| Formula | Case | Functional | Remark | log10 r (r in s⁻¹ per free site), from the gas phase at 1 Torr and 400 °C | log10 r (r in s⁻¹ per free site), from the gas phase at 1 Torr and 600 °C | log10 r (r in s⁻¹ per free site), from the gas phase at 1 Torr and 800 °C | log10 r (r in s⁻¹ per free site), from the gas phase at 1 Torr and 1000 °C |
|---|---|---|---|---|---|---|---|
| Si(001)-(2×1):Cl at an in-plane strain of −3.0% | reaction SiH4(g) + Cl* → H* + SiH3Cl(g) (exchange with a surface group; the two bonds swap partners) at a surface Si atom, slab model with a 2.22 nm² lateral cell | transition-state theory on HSE06-D3(BJ)//r²SCAN+rVV10 | not checked against measurements | -8.6 | -5.9 | -4.2 | -3.0 |